compound & symmetry & case & functional & remark & result \\
\hline
GaAl₇N₈ & Cm & Pd-on-Ga substitution, an ordered alloy & DD-RSH-CAM & less sure for a partly filled d or f shell & (2+/1+) thermodynamic transition level above the valence band edge 0.53 eV; (2+/1+) thermodynamic transition level below the conduction band edge 5.46 eV; (1+/0) thermodynamic transition level above the valence band edge 1.36 eV; (1+/0) thermodynamic transition level below the conduction band edge 4.62 eV; (0/1-) thermodynamic transition level above the valence band edge 2.95 eV; (0/1-) thermodynamic transition level below the conduction band edge 3.04 eV \\
atomic Cl adsorbed on Ni/Si-terminated NiSi(111) precovered with 0.6 iPr-dad per nm² & - & 1.54 nm² cell, iPr-dad: 1,4-diisopropyl-1,4-diazabutadiene & rev-vdW-DF2 & this method missed its lab check on clean surfaces; the clean surface's cell may differ in width & change in E_ads with respect to the pristine surface (positive = less strongly bound) -0.07 eV \\
hydroxylated α-Al₂O₃(0001) (15.3 bridging OH nm⁻²) & - & reaction O-H* + Si(NCO)4 → O-Si(NCO)3* + HNCO (first ligand exchange), 1.37 nm² cell & r2SCAN+rVV10 & - & ΔE_ZPE for the forward barrier from the adsorbed state -0.02 eV; zero-point energy correction to the transition-state energy relative to the separated reactants -0.03 eV; zero-point energy correction to the adsorption energy before reaction 0.00 eV; vibrational zero-point energy of the separated products relative to the separated reactants -0.06 eV \\
amorphous HfO₂ with a surface OH density of 6.7 nm⁻² & - & band of the bend of OH bonded to two Hf (the 5th highest in wavenumber of 7 such; 2 modes per cell) at the reacting site after the step O-HfCl3* + H2O → O-HfCl2(OH)* + HCl (earlier: HfCl4 binds at O-H and loses Cl as HCl), 1.2 nm² cell & rev-vdW-DF2 & not checked against measurements; one small patch, and a learned potential made the glass; the product may have lower forms & infrared intensity per cell for polarization perpendicular to the surface 24 km/mol \\
extra germanium atom in an interstitial position near the boundary between HfO₂/SiO₂ and the (001) face of Si₀.₇₅Ge₀.₂₅ strained to match silicon & - & 1.4 Å into the amorphous SiO2 from interface 4, the lower (001) face of Si0.75Ge0.25 against SiO2, bonded to 3 O at charge +2, bonded to 1 H + 1 O + 2 Si at charge 0 & HISS & one site in one model; one charge is only metastable; the defect moves or rebonds away from this site; not converged with the cell's size; the same calculation in HSE06 missed its lab check & thermodynamic charge-state transition energy (+2/0) from the valence band top of Si₀.₇₅Ge₀.₂₅ -0.91 eV \\
Ru & P6₃/mmc & ordered alloy with Pd substituting for 1 of 16 Ru atoms, neutral Ru15Pd cell of symmetry P-6m2, in tension along [0001], other stresses relaxed & r²SCAN & run without spin, though a magnetic state lies lower at the highest stress & elastic strain energy per atom under a tensile strain of 12.5% 255.0 meV atom⁻¹; elastic strain energy per atom under a tensile strain of 15% 326.4 meV atom⁻¹; elastic strain energy per atom under a tensile strain of 17.5% 396.4 meV atom⁻¹ \\
α-cristobalite SiO2(101) with 4.9 single silanols per nm² & - & reaction O-SiF3* + H2O → O-SiF2(OH)* + HF (co-reactant's ligand exchange; following O-H* + SiF4 → O-SiF3* + HF; the grafted Si is bonded to one O of the surface), 1.63 nm² cell & transition-state theory on HSE06-D3(BJ)//r2SCAN+rVV10 with a CCSD(T) cluster correction & r2SCAN+rVV10 missed its lab check on barriers; a higher saddle may lie on the way & decadic logarithm of the rate of passage over the barrier (s⁻¹ per empty site) starting from gas at 1 Torr and 100 °C -3.9; decadic logarithm of the rate of passage over the barrier (s⁻¹ per empty site) starting from gas at 1 Torr and 200 °C -3.0; decadic logarithm of the rate of passage over the barrier (s⁻¹ per empty site) starting from gas at 1 Torr and 300 °C -2.4; decadic logarithm of the rate of passage over the barrier (s⁻¹ per empty site) starting from gas at 1 Torr and 400 °C -2.0; log10(k/s⁻¹) from the adsorbed state at 100 °C -1.9; log10(k/s⁻¹) from the adsorbed state at 200 °C 0.8 \\
diamond cubic Si & - & Cl-Se pair (Clᵢ–Se(Si)), charge 0, spin 1/2, about Cs symmetry, nucleus: Si with 4 Si at 2.35 to 2.36 Å, 4.65 Å from the atom with the most spin, mean of 2 alike & r2SCAN on HSE06 geometries & probably depends on the cell's size; sensitive to the k-mesh & spin density integrated over the atom's Voronoi cell 0.004 electrons \\
α-Ga2O3 (R-3c) with Ti on 1.56% of the Ga sites (6.5×10²⁰ cm⁻³) & - & periodic array of neutral dopants, at the undoped r2SCAN lattice, site symmetry 1, no spin-orbit coupling & LAK on r2SCAN geometries & not checked against measurements; another form is close in energy, and other methods may prefer it & doping-induced valence band edge shift (aligned at the host cores) -0.009 eV; spectral weight retained by the valence band edge 99 %; Ti-projected weight of the valence-band edge 0.1 %; minority-spin VBM minus majority-spin VBM 0.001 eV; shift of the conduction band minimum on doping, referenced to the host atomic cores 0.051 eV; spectral weight retained by the conduction band edge 98 % \\
aqueous Si-O bond cleavage of SiF₃-OAl(OH)₃⁻ (Al silicate cluster model) by OH⁻ & - & 3 further explicit waters, etchant at 1 mol/L, associative path & B3LYP-D4/C-PCM & this method missed its lab check; continuum solvation is poor at so high a charge; the metal has fewer neighbors than in many solids, so may react far more easily than its film; the metal may hold too few waters; forms with a further bridge, which can be much lower, were left out & Gibbs energy change at 25 °C on going from the structure at the foot of the ωB97M-V barrier to the one at its top 80.5 kJ mol⁻¹ \\
Al₃Ir & P6₃/mmc & freestanding [21̄1̄0]-oriented nanowire, 1.6 nm in diameter,, 56 atoms per repeat, as Al42Ir14 & r²SCAN & partly reconstructed from the ideal cut; a slightly lower magnetic state may exist & N(EF) 0.253 states/(eV atom) \\
antipolar orthorhombic (Pbca) Hf0.5Zr0.5O2 & - & clamped to the polar phase's (101) plane at +1% biaxial strain, in its own lowest orientation, one quasi-random Hf16Zr16O64 cell & LDA & not checked against measurements & energy above the polar Pca2_1 film -12.4 meV per formula unit \\